At the DFT-r2SCAN level, TlAlS2 (space group I-4m2) shows a mean atomic volume of 23 Å^3/atom.